crystal & space group & case & theory & remark & result \\
\hline
bare Mo(110) & - & N atom (in C8H24N4Ta; bonded to 2 C and Ta, and to Mo of the surface; N-C 1.45 to 1.47 Å, N-Ta 2.35 Å, N-surface Mo 2.19 Å) of reacted Ta(NMe2)5 (split into C8H24N4Ta (on Mo) and C2H6N (on Mo)), coverage 0.89 per nm² & r2SCAN ΔSCF on r2SCAN+rVV10 geometries & not checked against measurements; other products may be lower & core-level N 1s binding-energy shift (relative to N bonded to 2 C and Ta in gaseous Ta(NMe2)5, a mean over 5 such atoms, after adding the adsorbate-free surface's work function) 0.36 eV; initial-state part of the N 1s shift (relative to N bonded to 2 C and Ta in gaseous Ta(NMe2)5, a mean over 5 such atoms, after adding the adsorbate-free surface's work function) 2.44 eV; final-state (screening) part of the N 1s shift (relative to N bonded to 2 C and Ta in gaseous Ta(NMe2)5, a mean over 5 such atoms, after adding the adsorbate-free surface's work function) -2.08 eV \\
HfZrO4 & Pc & Al on Zr's site next to interstitial H, polar orthorhombic phase, Hf and Zr in alternate (001) planes, charge -1, spin 1/2, about C1 symmetry, nucleus: O with 2 Zr at 2.11 to 2.30 Å and 2 Hf at 2.13 to 2.17 Å, 2.3 Å from the atom with the most spin & PBEsol on HSE06 geometries & this charge is never the stable one & ¹⁷O A$_{iso}$ -4.13 MHz; anisotropic ¹⁷O hyperfine coupling constant b (A∥ = a + 2b) -5.65 MHz; ¹⁷O C$_{Q}$ -0.94 MHz; spin density integrated over the atom's Voronoi cell 0.075 electrons \\
Si$_{0.5}$Ge$_{0.5}$(100)-(2×1):H with one H per dimer atom & - & F atom (bonded to Si of the surface) of reacted SF4 (split into F3S (on Ge) and F (on Si)), coverage 0.82 per nm² & HSE06 ΔSCF on r2SCAN+rVV10 geometries & not checked against measurements; one random arrangement of the alloy; other products may be lower & F 1s core-level shift vs. the mean of the 4 F atoms bonded to S in gas-phase SF$_{4}$ -3.78 eV \\
bixbyite indium(III) oxide & Ia-3 & N interstitial (N$_{i}$), net spin 0 μB at charge +3 and 1 μB at charge +2 & HISS & this method missed its lab check & (+3/+2) level relative to the valence band maximum 1.33 eV; (+3/+2) level's depth below the conduction band minimum 2.21 eV \\
monoclinic hafnia & - & Zr–Ti complex (Zr$_{Hf}$–Ti$_{Hf}$), charge +1, spin 1/2, about C1 symmetry, nucleus: Hf with 7 O at 2.03 to 2.27 Å, 2.27 Å from the atom with the most spin & r2SCAN on HSE06 geometries & - & spin density integrated over the atom's Voronoi cell -0.011 electrons \\
(101) surface of α-cristobalite SiO$_{2}$ with 4.9 Q³ silanols/nm² & - & band of the O-H stretch of OH bonded to Al and Hf (one mode per cell) at the reacting site after the step Hf-O-H* + AlMe3 → Hf-O-AlMe2* + CH4 (earlier: HfCl4 binds at O-H and loses Cl as HCl, then H2O replaces the grafted group's Cl with OH, releasing HCl (three times)), 1.6 nm² cell & rev-vdW-DF2 & not checked against measurements; the product may have lower forms & infrared intensity I$_{⊥}$ (per cell, field perpendicular to the surface plane) 23 km/mol \\
saddle point for H migration into the Al-terminated (100) surface of NiAl & - & 1.5 H atoms/nm², between its most stable site up to 2.15 Å deep and that 2.15 to 4.3 Å deep & rev-vdW-DF2 & - & height of the hydrogen atom over the uppermost atoms of the pristine surface -2.00 Å; r(H–nearest Ni) 1.53 Å; r(H–nearest Al) 1.90 Å; Bader net atomic charge Q(H) -0.56 e \\
a-GaZnO (Ga:Zn = 1:2) & - & Ga atom (bonded to 4 O at 1.82 to 1.88 Å), defect-free, quenched sample 5 & DFT-r2SCAN & such values missed their lab check; a learned potential made the glass & ⁷¹Ga quadrupole coupling C_Q (eQV_zz/h) 13.1 MHz; quadrupolar asymmetry parameter η$_{Q}$ 0.71 \\